Compound & Space group & Case & Method & Mean nearest-neighbour distance [Å] & Film thickness measured between the outermost atomic centers [Å] & Minimum nearest-neighbour distance [Å] \\
\hline
Sr3Au2Sn(110) slab & P4/mmm & 10.7 Å thin film & DFT-PBEsol & 3.165 & 8.209 & 3.060 \\